Simulation summary

r2SCAN-D4/SMD//B3LYP-D4 run on the aqueous oxidation of the Ge-Ge bond of Ge(GeH3)F2-GeH3 (a cluster model of germanium) by peracetic acid, 3 further explicit waters, etchant at 1 mol/L, multistep oxidation (remark: this method missed its lab check) finished: Gibbs free energy of the reactant complex relative to the separated reactants at 25 °C = 21.2 kJ/mol, free energy ΔG of the reaction intermediate referenced to infinitely separated reactants (adduct, 25 °C) = 33.7 kJ/mol, ΔG‡ of TS2 measured from the separated reactants at 25 °C (Ge–O formation with Ge–Ge and O–O scission) = 57.0 kJ/mol, product-complex free energy at 25 °C, referenced to the free reactants = -347.5 kJ/mol
LC-ωPBE-D3(BJ)/SMD//B3LYP-D4 with no outer waters run on the aqueous conversion of [Sr(C6H5O7)(H2O)5]⁻ (dodecahedral, singlet, ligand bound by 1 alcohol OH and 2 carboxyl O, protonated at coordinated alcohol O) to [Sr(C6H5O7)(H2O)6]⁻ (square antiprismatic, singlet, ligand bound by 2 carboxyl O, protonated at alcohol O), balanced by liquid water; ligand, in any protonation state: citrate (remark: not checked against measurements) finished: ΔG°(25 °C) = 21.0 kJ/mol
r2SCAN+rVV10 run on Pca2₁ ZrO2 with 6.25% Ti on the cation sites, (111) film, equibiaxial strain 0%, one SQS realization, cell contents Zr30Ti2O64 finished: ECN of Ti = 5.7, mean bond length of titanium atoms = 2.006 Å, ECN of Zr = 6.7, mean bond length of zirconium atoms = 2.143 Å, ECN of O = 3.4, mean bond length of oxygen atoms = 2.131 Å
HSE06 hybrid DFT run on cubic SrTiO3 (space group Pm-3m), Na on Sr's site (remark: the host's gap is unsure; not checked against measurements) finished: charge-state transition level (+/-) referenced to the VBM = 0.63 eV, charge-state transition level (+/-) under the CBM = 2.70 eV
rev-vdW-DF2//r2SCAN+rVV10 run on WOCl4/Si(100) adsorption system, bare p(2×2) substrate with buckled dimers, coverage 0.85 per nm², reacted: split into WOCl2 (on Si) and 2 × Cl (on Si), 2 W-Cl bonds opened (remark: the same calculation in r2SCAN+rVV10 missed its lab check; other products may be lower) finished: reactive adsorption energy relative to the gas-phase molecule (negative = exothermic) = -3.84 eV
ωB97M-V//PBE0-D3(BJ) run on gas-phase reaction Hf(NHtBu)(NMe2)3 → Hf(NH2)(NMe2)3 + Me2C=CH2 (remark: not checked against measurements) finished: reaction enthalpy change, ΔH_rxn (298 K) = 69.7 kJ/mol, Δ_rG (298 K, 1 bar) = 9 kJ/mol, Δ_rG (500 K, 1 bar) = -34 kJ/mol, Δ_rG (700 K, 1 bar) = -77 kJ/mol
DD-r2SCAN run on hexagonal La2O3 (space group P-3m1), Ga migration by the interstitial mechanism, path: the lowest for long-range travel within one plane, charge +1 (remark: not checked against measurements) finished: diffusion barrier = 1.81 eV
r2SCAN meta-GGA run on strontium- and titanium-codoped wurtzite AlN, with 8.33% and 8.33% of cation sites occupied, respectively, 0 GPa, Al40Sr4Ti4N48 quasirandom supercell, single configuration, one polar domain (remark: not checked against measurements) finished: piezoelectric stress coefficient e33 = 1.43 C/m², piezoelectric stress coefficient e31 = -0.46 C/m², piezoelectric stress coefficient e15 = -0.34 C/m², substrate-clamped piezoelectric coefficient (e31,f) = -0.99 C/m²
PBEsol on rescaled r2SCAN geometries run on TaP (space group I4_1md), substrate-free layer, 0.5 nm thick, parallel to the (100) plane, 3-layer slab finished: DOS at E_F = 0.739 states/(eV atom)
RPBE//r2SCAN+rVV10 run on bare C54 TiSi2(001) surface, reaction EtOH → C2H5O* + H* (by C-H scission, with further changes of bonds; EtOH = ethanol), 1.57 nm² of surface per supercell (remark: r2SCAN+rVV10 missed its lab check on barriers; the slab has a lower form) finished: activation barrier from the adsorbed state = 1.48 eV, apparent barrier (transition state vs. separated reactants) = 0.98 eV
r2SCAN meta-GGA run on tetragonal P42/nmc phase of ZrO2 with Al (6.25% of cation sites) and Si (3.12% of cation sites), charge-balanced by vacancies on 1.56% of the O sublattice, no applied stress, one SQS realization with cell contents Zr29Al2SiO63 (remark: the same calculation in r2SCAN+rVV10 missed its lab check; the tetragonal cell is distorted, and is tetragonal only on average; the cell is held, and may deform if free) finished: orientationally averaged static dielectric constant, clamped cell = 37.0, lowest principal low-frequency permittivity at constant strain, electronic plus ionic = 21.0, intermediate principal component of the static permittivity tensor (clamped) = 37.0, largest principal static dielectric constant at fixed strain = 53.0
harmonic transition-state theory on RPBE//rev-vdW-DF2 run on the reaction PhMe* + O* → cyclo[C(CH2)CHCHCHCHCH]* + OH* on Mo(110) finished: log10 of the forward rate constant in site⁻¹ s⁻¹ at 200 °C and unit coverages = -0.7, log10 of the forward rate constant in site⁻¹ s⁻¹ at 300 °C and unit coverages = 1.6, log10 of the forward rate constant in site⁻¹ s⁻¹ at 400 °C and unit coverages = 3.2, log10 k_b (s⁻¹ per site, unit coverages) at 300 °C = 6.7
harmonic transition-state theory on rev-vdW-DF2 run on reaction NiCp(NO)* → Ni(Cp)* + NO* on Ni/Si-terminated NiSi(111) (remark: this method missed its lab check on barriers) finished: log10 of the rate constant of the forward reaction in s⁻¹ at 200 °C = 10.0, log10 of the rate constant of the forward reaction in s⁻¹ at 300 °C = 10.4, log10 of the rate constant of the forward reaction in s⁻¹ at 400 °C = 10.8, log10 k_b (s⁻¹ per site, unit coverages) at 300 °C = 2.3, base-10 logarithm of the reactive sticking coefficient at 300 °C = 0.0
RPBE//rev-vdW-DF2 run on the reaction cyclo[C(CH3)(SiCl2)CHCHCHCH]* → cyclo[C(CH3)(SiCl)CHCHCHCH]* + Cl* on Sc/Si-terminated ScSi(010) (axes c < a < b) (remark: the top lies below the separated reactants or products) finished: activation barrier relative to the adsorbed reactant = 0.02 eV
r2SCAN+rVV10 run on one He atom on free-standing monolayer 1H-MoS2 with two neighbouring S vacancies in the upper face, in its physisorption well on the upper side finished: height above the sheet's mid-plane = 4.17 Å, lateral separation from the defect centre = 0.34 Å, partial charge on He (Bader) = -0.01 e, minimum He(guest)–S(sheet) distance = 3.54 Å, minimum He(guest)–Mo(sheet) distance = 4.31 Å, maximum displacement d_max of any atom in the sheet = 0.00 Å
a collision-limit estimate on ωB97M(2)//PBE0-D3(BJ) run on gas-phase reaction TaCl2(OH)3 → TaCl2(OH)2 + OH (remark: not checked against measurements) finished: upper bound on log10(k∞/s⁻¹) at 200 °C = -32.5, upper bound on log10(k∞/s⁻¹) at 300 °C = -23.7, upper bound on log10(k∞/s⁻¹) at 400 °C = -17.5
r2SCAN meta-GGA run on amorphous In-Ga-Zn oxide (In:Ga:Zn = 2:3:1), O atom (neighbours Zn at 1.97 Å (which has 4 O), In at 2.10 Å (5 O), In at 2.29 Å (7 O), In at 2.34 Å (6 O); 2.83 Å from the defect) at interstitial H (charge -1; as H on metal; nearest metals Ga at 1.6 Å, In at 2.2 Å, Ga at 3.0 Å, Zn at 3.0 Å and Ga at 3.3 Å) (remark: such values missed their lab check; a learned potential made the glass; usually not the lowest form at this charge; includes a lasting rearrangement of the glass) finished: ¹⁷O C_Q = 3.84 MHz, η (EFG) = 0.24
r2SCAN meta-GGA run on amorphous mixed oxide of indium, gallium and zinc in the atomic proportions 2:2:1, O atom (bonded to 2 In and 1 Ga at 1.85 to 2.16 Å), melt-quench model no. 7, without defects (remark: such values missed their lab check; a learned potential made the glass) finished: ¹⁷O C_Q = 4.20 MHz, η (EFG) = 0.48
optB88-vdW//r2SCAN+rVV10 run on Cu2O(100) with 5.6 bridging OH per nm² (a model of copper's native oxide), reaction Hf(NEtMe)4 → Hf(NEtMe)3* + NEtMe* (with further changes of bonds; Hf(NEtMe)4 = tetrakis(ethylmethylamido)hafnium), 1.43 nm² cell (remark: not checked against measurements; other bonds change too) finished: energy change from isolated reactants to adsorbed products, surface annealed = -2.47 eV
PBEsol ΔSCF on r2SCAN+rVV10 geometries run on α-cristobalite SiO2(101) with 4.9 single silanols per nm², C atom (in C9H17N2O3Zr; bonded to H, 2 C and Zr; one of 5 alike) of the adsorbed product of the step O-Zr(C5H5)(NMe2)2* + O3 → O-Zr(C5H5)(NMe2)(NMeCH2-OOOH)* (earlier: ZrCp(NMe2)3 binds at O-H and loses NMe2 as HNMe2), coverage 0.61 per nm² (remark: its lab check passed, but had no case like this; the product may have lower forms) finished: C 1s core-level binding energy (CLBE, from the surface's pre-adsorption vacuum level, aligned to one measured peak) = 290.50 eV
HSE06+D3(BJ) run on an O vacancy with added N near the interface of amorphous HfO2 on monolayer WSe2, 2.0 Å into the amorphous HfO2 from interface 1 (remark: one site in one model) finished: total spin magnetization in charge state -1 = 0.00 μB, closest-neighbor bond length of the N atom, to Hf, charge state -1 = 2.042 Å, IAO charge of the N atom, charge state -1 = -0.94 e
r2SCAN + harmonic transition-state theory run on regular Si-O bond near the interface of SiO2 on the polar faces of 4H-SiC, 0.1 Å into the amorphous SiO2 from interface 1, the Si face, (0001), of 4H-SiC against SiO2, total charge 0, reaction: Si-O + H2 → Si-H + H-O (remark: one path at one site in one model; the reactants have a lower arrangement; only H's modes are counted; no tunnelling; not checked against measurements) finished: k_H/k_D for the forward reaction at 125 °C = 2.3, k_H/k_D for the forward reaction at 400 °C = 2.1
ωB97X-D3(BJ) run on gaseous SiH(NHMe)⁻, doublet, anion of: hydrido(methylamido)silicon (remark: more diffuse functions might bind the anion more; the ion is at best metastable) finished: Si Hirshfeld charge = -0.50 e, Hirshfeld charge of the monatomic H ligand on the Si center = -0.16 e, Hirshfeld charge on the methylamido ligand = -0.34 e, Hirshfeld spin on Si = 0.81, unpaired spin population on the terminal H of the central Si from Hirshfeld analysis = 0.04, Hirshfeld spin population on the methylamido ligand = 0.15
harmonic transition-state theory on optB88-vdW//rev-vdW-DF2 run on step in which surface-bound Al(CH3CH(CH2)CH3)2 and RhCl3 react to leave Al(CH3CH(CH2)CH3)2Cl and RhCl2 bound to the (110) face of RhAl terminated by aluminum and rhodium (remark: the same calculation in rev-vdW-DF2 missed its lab check on barriers) finished: log10 of the forward rate constant in site⁻¹ s⁻¹ at 200 °C and unit coverages = 5.5, log10 of the forward rate constant in site⁻¹ s⁻¹ at 300 °C and unit coverages = 6.9, log10 of the forward rate constant in site⁻¹ s⁻¹ at 400 °C and unit coverages = 7.8
ωB97M-V//ωB97X-D3(BJ) run on ZrF(OH)2⁺ + F + 2e⁻ channel in electron ionization of gaseous ZrF2(OH)2 (remark: not checked against measurements) finished: thermodynamic energy threshold E_thr at 0 K = 13.50 eV
r2SCAN with HSE06 band edges run on cubic Y2O3 (space group Ia-3), C on Y's site, on the 24d site with 6 O neighbours at a mean 2.28 Å (remark: the carriers may be the host's own; a charge may not be stable; the host's gap may be too narrow; this method missed its lab check) finished: charge-state transition level (2-/3-) referenced to the VBM = 5.12 eV, charge-state transition level (2-/3-) under the CBM = 0.53 eV
r2SCAN meta-GGA run on Σ29 (423)[11-2] symmetric tilt grain boundary in fcc Ag finished: minimum Ag-Ag distance = 2.70 Å
CCSD(T)//ωB97X-D3(BJ) run on ion-pair production in the gas phase (e + SeCl(NH2) → Se(NH2)⁺ + Cl⁻ + e) (remark: not checked against measurements) finished: thermodynamic energy threshold E_thr at 0 K = 7.50 eV
RPBE//rev-vdW-DF2 run on elementary step Al(CH3CH(CH2)CH3)Cl* → Cl* + Al(CH3CH(CH2)CH3)* on the Al/Ni termination of NiAl(110) (remark: no saddle was found on the path) finished: barrier along the proposed path, relative to the adsorbed reactant = 0.47 eV
ωB97M-V without VV10//ωB97X-D3(BJ) run on gaseous InCl2(NiPr2), name: dichloro(diisopropylamido)indium (remark: not checked against measurements) finished: rotationally averaged electronic polarisability in the static limit = 21.6 Å3
r2SCAN+rVV10 run on tetragonal (P42/nmc) ZrO2:La,F with La at a cation-site fraction of 3.12% and F at an anion-site fraction of 1.56%, no applied stress, one SQS realization with cell contents Zr31LaO63F finished: crystallographic density = 6.094 g/cc, effective polar-mode frequency = 203 cm-1
r2SCAN+rVV10 run on hydrogenated amorphous SiCN with 39 atomic percent hydrogen (simulated as Si36N22C28H54), reaction Si-H + H2 → Si-H + H2 of one molecule with one Si-H bond, at one 1.48 Å bond picked as typical, with the attacked Si bonded to 1 H, 1 N and 2 C, and the leaving H to 1 Si, in the product (remark: the glass is a bond-switching model) finished: d(Si–H) between the attacked atom and the attacking atom from the molecule = 1.48 Å